{"compound": "near-interface C dangling bond with three Si back-bonds at SiO2 on both polar faces of 4H-SiC, in model 3", "system": "0.9 Å into the 4H-SiC from interface 2, the C face, (000-1), of 4H-SiC against SiO2", "method": "TASK", "remark": "one site in one model; the same calculation in HSE06 failed its lab check", "transition level above valence band of 4H-SiC (0/-1) [eV]": 1.38}